DFT results

1. Si in place of Hf at the 180° domain wall on (100) in polar orthorhombic (Pca21) HfO2, with the tetragonal pattern reversed and the polar layers in register, charge 0, defect at (0, 0, 0) of the non-polar parent's cell, one defect per 51 Å² of wall: r2SCAN+rVV10 shortest bond of Si (at its best place at the wall) 1.65 Å, Bader charge of Si (at its best place at the wall) 3.28 e, shortest bond of Si (in its preferred domain) 1.67 Å, Bader charge of Si (in its preferred domain) 3.30 e